[PET-OMat-S (machine-learned potential)] tetragonal Au2CuIn in I4/mmm, no. 139: softest optical mode frequency at q = 0 (negative if unstable) = 55.75 cm-1
[DFT (r2SCAN)] tetragonal Zr3PdZn2 in P4/mmm, no. 123: elastic modulus C33 = 146.3 GPa, elastic modulus C44 = 45.03 GPa, unscreened plasma energy averaged over polarisation directions = 3.529 eV, ωp (basal plane) = 3.546 eV, intraband plasma frequency ωp (E ∥ c) = 3.495 eV, ρ × λ (directional average) = 13.92 10⁻¹⁶ Ω m²
[r2SCAN+D3(BJ)] O in P42/mnm, at 4.5 GPa: total magnetic moment per atom = 1.00 μB/atom
[DFT (r2SCAN)] RhMg in R-3m: K0 = 130 GPa
[TASK] orthorhombic LiZrNO in Pmmn, no. 59: calculated E_gap = 2.68 eV
[PET-MAD-S 1.6+D3(BJ) (machine-learned potential)] Na3Sc2AlSb3H3 in R3: E_f = -0.47 eV atom⁻¹
[DFT (r2SCAN)] rhombohedral Hf2BTe in R-3m, no. 166 (remark: without LO-TO splitting): top zone-centre optical mode = 529 cm-1
[DFT-PBEsol] rocksalt BaO, biaxial ε∥ = +1%, (110) plane: softest optical mode frequency at q = 0 (negative if unstable) = 59.45 cm-1
[LDA+SOC] beta-HgS in F-43m, +1% biaxial strain in the (001) plane: softest optical mode frequency at q = 0 (negative if unstable) = 174.2 cm-1
[DD-r2SCANH] tetragonal Sr2MnSnO6 in I4/m, no. 87, +2.4% equibiaxial strain in (001), other strain components zero: total magnetic moment per atom = 0.30 μB/atom
[DFT-PBEsol] tetragonal BaMgO2 in P4/mmm, no. 123: K0 = 94 GPa
[DFT-PBEsol] HfNbZn6 in P4/mmm: softest optical mode frequency at q = 0 (negative if unstable) = 104.2 cm-1, ρph(300 K) in the ab plane = 24.82 uOhm cm, c-axis electron-phonon resistivity at 300 K = 30.20 uOhm cm, total EPC strength λ = 0.362, electron MFP at 300 K = 6.464 nm
[DFT (r2SCAN)] monoclinic Ca2N2H in C2/c, no. 15: E_f = -0.72 eV atom⁻¹
[hybrid DFT (HSE06)] KLaTi2O6 in C2/m: calculated E_gap = 5.20 eV
[PET-MAD-S 1.6 (machine-learned potential)] hexagonal BaAuSn in P6_3/mmc, no. 194, biaxial ε∥ = +1.5%, (11-20) plane (remark: without LO-TO splitting): top zone-centre optical mode = 140 cm-1
[HSE06+D3] monoclinic ZrSe2Br2 in C2/m, no. 12: shortest bond length from Zr to its first coordination sphere = 2.715 Å, maximum first-shell bond length around zirconium = 2.813 Å